Computed values

Task: estimate the PBEsol result for Rb₄O₈ICl₃ in Imm2 (+2% axial strain along [010] at fixed cross-section) (remark: doubtful).
Answer: electron effective mass 0.85 m_e

Experiment gives ZnSe0.5Te0.5 (alloy, F-43m) a band gap of 2.3 eV.
Q: What does PBEsol give for Zn2TeSe in P-4m2?
A: The computed band gap is 1.01 eV.

Task: estimate the r2SCAN result for CoNi3Si4 in Pmc21.
Answer: density of states within about 0.4 eV of the Fermi level 0.265 states/eV per atom

Task: estimate the LDA result for NaAu3ZrTe4 in P-42m (-3.6% biaxial strain in the (100) plane, other dimensions held).
Answer: computed band gap 0.76 eV

Q: What does LDA give for WMo3Se8 in P-6m2 (-3% biaxial strain in the (0001) plane, other dimensions held)?
A: The computed band gap is 0.86 eV.

Task: estimate the r2SCAN result for Ta₄InGa in C2/m.
Answer: lattice constant a 9.662 Å, lattice constant b 3.416 Å, lattice constant c 7.045 Å, density 13.92 g/cm³, mean distance to the nearest neighbour 2.831 Å and β of the conventional cell 111.3 °

Q: What does PBEsol give for Y₂Pd₂In in P4/mbm?
A: The density of states within about 0.2 eV of the Fermi level is 0.524 states/eV per atom.

Task: estimate the MS1 result for Cu₂SiSe₃ in Cc (biaxial ε_∥ = +4.5%, (100) plane).
Answer: onset of strong absorption (10 per μm) 1.190 eV, reflectance at 589 nm 31.15 %, refractive index at 589 nm 3.123, extinction coefficient at 589 nm 1.069, refractive index at 193 nm 2.243 and extinction coefficient at 193 nm 1.881

Task: estimate the PET-OMAD-S (machine-learned potential) result for Cu₃AlTe₄ in I4̄2m (remark: without LO-TO splitting).
Answer: highest zone-center phonon 290 cm-1

Q: What does PET-OMat-S (machine-learned potential) give for RuRhAl₄ in Cmmm?
A: The volume is 14.2 Å³/atom.

Task: estimate the r2SCAN result for cupric oxide in R3m.
Answer: density of states within about 0.2 eV of the Fermi level 1.151 states/eV per atom

Q: What does WC give for orthorhombic PdSn (uniaxial strain ∥ [010]: +1.6%)?
A: The density of states within about 0.2 eV of the Fermi level is 0.255 states/eV per atom.

Task: estimate the SevenNet-0 (machine-learned potential) result for tin carbide in P6₃mc.
Answer: volume 16.4 Å³/atom

Q: What does TASK give for Cd5HgO6 in C2/m (remark: doubtful: so small a gap may close between the k-points)?
A: The median energy of the optical transitions is 6.138 eV.

Task: estimate the r2SCAN result for Ta₆V₂Pd in Immm (uniaxial strain ∥ [010]: +1%).
Answer: volume 16.7 Å³/atom

Task: estimate the PBEsol result for Gd2Zn2In in P4/mbm.
Answer: formation energy -0.44 eV/atom